HISS predicts that the carbon-hydrogen pair (C_{O}–H_{i}) in monoclinic hafnium oxide (O site with Hf coordination number 3 and average bond distance 2.08 Å, supercell moment 0 μB for charge +3, 1 μB for charge +2, metastable atomic arrangement for charge +3) (remark: it has rearranged away from the named sites; one charge is never the lowest (negative U); the carrier changes its orbital on the way; one vibration describes it poorly; from an extrapolated curve; such barriers missed their lab check, and real ones can be far lower) has a classical capture barrier from the configuration-coordinate curves (electron capture at charge +3) of 0.08 eV and a Marcus capture barrier (electron capture at charge +3) of 0.01 eV.
r2SCAN predicts that Te on O's site in monoclinic ZrO2 in P21/c (on the O site with 4 Zr neighbours at a mean 2.21 Å, net spin 1 μB at charge +5 and 0 μB at charge +4, in a metastable form at charge +4) (remark: it has rearranged away from the named sites; one charge is never the lowest (negative U); an unsure charge correction; the host also self-traps holes; such barriers missed their lab check, and real ones can be far lower) has a classical capture barrier from the configuration-coordinate curves (hole capture at charge +4) of 0.00 eV and a Marcus capture barrier (hole capture at charge +4) of 0.00 eV.
HSE06 gives the antimony–vacancy pair (Sb_{Ge}–v_{Ge}) in germanium (μ_tot(q = -2) = 1 μB, μ_tot(q = -3) = 0 μB) (remark: less sure for a partly filled level; depends on the cell's size; such barriers missed their lab check, and real ones can be far lower) a classical capture barrier from the configuration-coordinate curves (electron capture at charge -2) of 0.12 eV, a Marcus capture barrier (electron capture at charge -2) of 0.20 eV and a Marcus capture barrier (hole capture at charge -3) of 1.43 eV.
HISS predicts that platinum replacing hafnium in HZO in No. 7 (μ_tot(q = 0) = 0 μB, μ_tot(q = -1) = 1 μB) (remark: the host also self-traps holes; such barriers missed their lab check, and real ones can be far lower) has a classical capture barrier from the configuration-coordinate curves (hole capture at charge -1) of 0.97 eV and a Marcus capture barrier (hole capture at charge -1) of 0.29 eV.
HSE06 predicts that the vacancy-hydrogen pair (v_{Ga}–H_{i}) in gallium nitride (μ_tot(q = -1) = 1 μB, μ_tot(q = -2) = 0 μB) (remark: such barriers missed their lab check, and real ones can be far lower) has a classical capture barrier from the configuration-coordinate curves (electron capture at charge -1) of 0.24 eV, a Marcus capture barrier (electron capture at charge -1) of 0.31 eV and a Marcus capture barrier (hole capture at charge -2) of 0.53 eV.
r2SCAN gives Sn on Al's site in wurtzite AlN in P63mc (net spin 0 μB at charge +1 and 1 μB at charge 0) (remark: one charge is never the lowest (negative U); such barriers missed their lab check, and real ones can be far lower) a classical capture barrier from the configuration-coordinate curves (hole capture at charge 0) of 2.39 eV.
HISS gives silver replacing titanium in rutile titanium dioxide in No. 136 (μ_tot(q = +1) = 0 μB, μ_tot(q = 0) = 1 μB) (remark: the same atoms are lower as another defect; depends on the cell's size; from an extrapolated curve; such barriers missed their lab check, and real ones can be far lower) a classical capture barrier from the configuration-coordinate curves (electron capture at charge +1) of 1.13 eV.
DD-r2SCAN predicts that boron in an interstitial position in 4H-silicon carbide (μ_tot(q = +2) = 1 μB, μ_tot(q = +1) = 0 μB) (remark: such barriers missed their lab check, and real ones can be far lower) has a classical capture barrier from the configuration-coordinate curves (hole capture at charge +1) of 0.44 eV and a Marcus capture barrier (hole capture at charge +1) of 0.50 eV.